DFT results

monoclinic Al$_{3}$Cu$_{2}$ (C2/m), (010) slab, film 13.1 angstroms in thickness / PBE+D3(BJ) / average DOS within approximately ±0.2 eV of the Fermi level: 0.339 states/eV per atom
cubic CoMoSi (F$\bar{4}$3m), (110) slab, film 5.9 angstroms in thickness / GGA-PBE / average DOS within approximately ±0.2 eV of the Fermi level: 0.616 states/eV per atom / maximum site-projected spin moment: 0.001 Bohr magnetons
tetragonal Ni$_{2}$Pd (I4/mmm) / DFT-LDA / average DOS within approximately ±0.2 eV of the Fermi level: 1.789 states/eV per atom / Fermi velocity averaged over the Fermi surface: 2.376 10⁵ m/s / electron spin polarization in an energy window around E$_{F}$: -77.98 % / maximum site-projected spin moment: 0.704 Bohr magnetons
tetragonal AsBaFe$_{2}$P (I4mm) / DFT-LDA / average DOS within approximately ±0.2 eV of the Fermi level: 0.558 states/eV per atom
rhombohedral AsBrTa (R3m), two-dimensional crystal, 2-layer / r²SCAN / average DOS within approximately ±0.2 eV of the Fermi level: 0.969 states/eV per atom